Compound  Symmetry  Case  Theory  Remark  Result
BaSr$_2$Tl$_3$S$_3$Cl$_3$  Cm  +1% (001) biaxial strain  r2SCAN  -  static relative permittivity 10.4
TaNb$_5$N$_3$  Cm  -  r2SCAN+SOC  -  formation energy per atom -1.05 eV atom⁻¹
Rb2LiIrI2Br4  C2/m  -  r2SCAN  -  crystallographic density D$_x$ 4.667 g cm⁻³; ⟨d$_{NN}$⟩ 2.765 Å; unit-cell parameter a 13.25 Å; cell length b 7.622 Å; c 6.756 Å; conventional unit-cell parameter β 100.2 deg
Ga$_4$AlP$_5$  I$\bar{4}$  -  mTASK  doubtful  CBM effective mass 0.31 mₑ
yttrium oxytelluride  I4/mmm  uniaxial strain ε = -0.8% along [100]  r2SCAN  -  E$_{strained}$ − E$_{unstrained}$ 0.751 meV/atom; tension-positive uniaxial stress -1.462 GPa
Ti2TaSn  Fm-3m  -  MACE-MPA-0 (machine-learned potential)  -  compression modulus 152 GPa
BaMnCoP$_2$  I$\bar{4}$m2  -  PET-OMat-S (machine-learned potential)  -  lowest zone-centre optic mode frequency (negative when imaginary) 85.76 1/cm
HfSn$_2$S$_6$  R$\bar{3}$  at 2 gigapascals  HSE06+D3(BJ)  -  volume 20.9 Å3/atom
Mg$_3$Zr$_2$  R$\bar{3}$m  -  SevenNet-l3i5 (machine-learned potential)  -  G$_{Hill}$ 14.85 GPa; Hill Young's modulus E$_H$ 40.22 GPa; C$_{11}$ 63.73 GPa; C$_{12}$ 41.95 GPa; C$_{13}$ 25.38 GPa; C$_{33}$ 102.1 GPa
HfZrTi$_2$N$_4$  Cmmm  -  PBEsol  -  compression modulus 281 GPa
ReMoB$_2$  Amm2  -  PET-OMat-S (machine-learned potential)  -  volume 10.3 Å3/atom
ScNi$_2$Si$_2$  I4/mmm  -  r2SCAN  -  near-Fermi-level density of states (DOS, window half-width ≈ 0.4 eV) 0.633 states/eV per atom; highest phonon frequency at q = 0 for the cell used in the calculation 483.4 1/cm